Calculated properties

- homogeneous gas-phase protolytic reaction between WBr5 and HCOOH producing W(HCOO)Br4 and HBr: transition-state theory with Eckart tunneling on ωB97M-V//ωB97X-D3(BJ) (remark: this method missed its lab check on rates; strong spin-orbit coupling is left out) log10 k_HPL at 100 °C (k in cm³/molecule/s) -15.2, log10 k_HPL at 200 °C (k in cm³/molecule/s) -15.0, log10 k_HPL at 300 °C (k in cm³/molecule/s) -14.9, log10 k_HPL at 400 °C (k in cm³/molecule/s) -14.8
- homogeneous gas-phase protolytic reaction between MoF6 and CH3CH2OH producing Mo(CH3CH2O)F5 and HF: transition-state theory with Eckart tunneling on r²SCAN-D4//ωB97X-D3(BJ) (remark: the same calculation in ωB97M-V missed its lab check on rates) log10 k_HPL at 100 °C (k in cm³/molecule/s) -18.8, log10 k_HPL at 200 °C (k in cm³/molecule/s) -18.0, log10 k_HPL at 300 °C (k in cm³/molecule/s) -17.4, log10 k_HPL at 400 °C (k in cm³/molecule/s) -16.9
- SiF4 + SiH2Cl2 → SiHCl2SiF3 + HF (silylation, gas phase): transition-state theory with Eckart tunneling on PBE0-D3(BJ)//ωB97X-D3(BJ) (remark: not checked against measurements) log10 k_HPL at 100 °C (k in cm³/molecule/s) -52.8, log10 k_HPL at 200 °C (k in cm³/molecule/s) -44.6, log10 k_HPL at 300 °C (k in cm³/molecule/s) -39.2, log10 k_HPL at 400 °C (k in cm³/molecule/s) -35.3
- RhCl(PF3)2 + SiHCl3 → Rh(SiCl3)(PF3)2 + HCl (silylation, gas phase): transition-state theory with Eckart tunneling on PBE0-D3(BJ)//ωB97X-D3(BJ) (remark: not checked against measurements; overstated, as the saddle lies below the reactants) log10 k_HPL at 100 °C (k in cm³/molecule/s) -13.0, log10 k_HPL at 200 °C (k in cm³/molecule/s) -13.5, log10 k_HPL at 300 °C (k in cm³/molecule/s) -13.7, log10 k_HPL at 400 °C (k in cm³/molecule/s) -13.9
- gas-phase silylation W((CH3)3CN)2(N(CH3)2)2 + Si2H6 → W((CH3)3CN)2(N(CH3)2)(SiH3) + SiH3N(CH3)2: transition-state theory with Eckart tunneling on PW6B95-D3(BJ)//ωB97X-D3(BJ) (remark: not checked against measurements) log10 k_HPL at 100 °C (k in cm³/molecule/s) -26.4, log10 k_HPL at 200 °C (k in cm³/molecule/s) -24.3, log10 k_HPL at 300 °C (k in cm³/molecule/s) -23.0, log10 k_HPL at 400 °C (k in cm³/molecule/s) -22.0
- gas-phase protolysis Ni(Me-amd)2 + HCOOH → Ni(Me-amd)(HCOO) + HMe-amd, HMe-amd: N,N'-dimethylacetamidine, Me-amd: N,N'-dimethylacetamidinate: transition-state theory with Eckart tunneling on PW6B95-D3(BJ)//ωB97X-D3(BJ) (remark: the same calculation in ωB97M-V missed its lab check on rates; spin-contaminated; overstated, as the saddle lies below the reactants) log10 k_HPL at 100 °C (k in cm³/molecule/s) -10.5, log10 k_HPL at 200 °C (k in cm³/molecule/s) -11.4, log10 k_HPL at 300 °C (k in cm³/molecule/s) -11.9, log10 k_HPL at 400 °C (k in cm³/molecule/s) -12.3
- the gas-phase protolysis W(NH2)Cl4 + NH3 → W(NH2)2Cl3 + HCl: transition-state theory with Eckart tunneling on r²SCAN-D4//ωB97X-D3(BJ) (remark: the same calculation in ωB97M-V missed its lab check on rates; strong spin-orbit coupling is left out) log10 k_HPL at 100 °C (k in cm³/molecule/s) -17.3, log10 k_HPL at 200 °C (k in cm³/molecule/s) -16.5, log10 k_HPL at 300 °C (k in cm³/molecule/s) -16.0, log10 k_HPL at 400 °C (k in cm³/molecule/s) -15.5
- the gas-phase oxidative addition Ni(CO)3 + HF → NiHF(CO)3: transition-state theory with Eckart tunneling on CCSD(T)//ωB97X-D3(BJ) (remark: the same calculation in ωB97M-V missed its lab check on rates; a large T1 diagnostic; may be far slower at low pressure; its basis overbinds saddles with such heavy atoms, so the barrier is probably too low) log10 k_HPL at 100 °C (k in cm³/molecule/s) -32.3, log10 k_HPL at 200 °C (k in cm³/molecule/s) -28.1, log10 k_HPL at 300 °C (k in cm³/molecule/s) -25.3, log10 k_HPL at 400 °C (k in cm³/molecule/s) -23.3
- exchange reaction BBr3(g) + SiH2I2(g) → BBr2I(g) + SiH2BrI(g): transition-state theory with Eckart tunneling on PBE0-D3(BJ)//ωB97X-D3(BJ) (remark: not checked against measurements) log10 k_HPL at 100 °C (k in cm³/molecule/s) -29.0, log10 k_HPL at 200 °C (k in cm³/molecule/s) -26.1, log10 k_HPL at 300 °C (k in cm³/molecule/s) -24.2, log10 k_HPL at 400 °C (k in cm³/molecule/s) -22.8
- exchange reaction SiHCl3(g) + In(CH3)3(g) → SiHCl2CH3(g) + In(CH3)2Cl(g): transition-state theory with Eckart tunneling on PW6B95-D3(BJ)//ωB97X-D3(BJ) (remark: not checked against measurements) log10 k_HPL at 100 °C (k in cm³/molecule/s) -26.4, log10 k_HPL at 200 °C (k in cm³/molecule/s) -24.1, log10 k_HPL at 300 °C (k in cm³/molecule/s) -22.6, log10 k_HPL at 400 °C (k in cm³/molecule/s) -21.6
- gas-phase protolysis Ni(CH2CHCH2)Cp + (CH3)2NNH2 → Ni(CH3N(CH3)NH)Cp + CH3CHCH2: transition-state theory with Eckart tunneling on ωB97M-V//ωB97X-D3(BJ) (remark: this method missed its lab check on rates) log10 k_HPL at 100 °C (k in cm³/molecule/s) -26.1, log10 k_HPL at 200 °C (k in cm³/molecule/s) -24.1, log10 k_HPL at 300 °C (k in cm³/molecule/s) -22.7, log10 k_HPL at 400 °C (k in cm³/molecule/s) -21.6
- gas-phase abstraction from RhH(CO)4 by atomic fluorine to form Rh(CO)4 and HF: transition-state theory with Eckart tunneling on PBE0-D3(BJ)//ωB97X-D3(BJ) (remark: not checked against measurements; in ωB97M-V at 300 °C it's limited by collisions, so only an upper bound; overstated, as the saddle lies below the reactants) log10 k_HPL at 100 °C (k in cm³/molecule/s) -9.3, log10 k_HPL at 200 °C (k in cm³/molecule/s) -9.2, log10 k_HPL at 300 °C (k in cm³/molecule/s) -9.2, log10 k_HPL at 400 °C (k in cm³/molecule/s) -9.1
- gas-phase protolysis Rh(C2H4)2(acac) + PH3 → Rh(C2H4)2(PH2) + Hacac, Hacac: acetylacetone (enol), acac: acetylacetonate: transition-state theory with Eckart tunneling on ωB97M-V//ωB97X-D3(BJ) (remark: this method missed its lab check on rates) log10 k_HPL at 100 °C (k in cm³/molecule/s) -25.4, log10 k_HPL at 200 °C (k in cm³/molecule/s) -22.7, log10 k_HPL at 300 °C (k in cm³/molecule/s) -21.0, log10 k_HPL at 400 °C (k in cm³/molecule/s) -19.7
- the gas-phase abstraction RuF5 + CH3 → RuF4 + CH3F: transition-state theory with Eckart tunneling on PBE0-D3(BJ)//ωB97X-D3(BJ) (remark: not checked against measurements; overstated, as the saddle lies below the reactants) log10 k_HPL at 100 °C (k in cm³/molecule/s) -10.7, log10 k_HPL at 200 °C (k in cm³/molecule/s) -11.2, log10 k_HPL at 300 °C (k in cm³/molecule/s) -11.5, log10 k_HPL at 400 °C (k in cm³/molecule/s) -11.7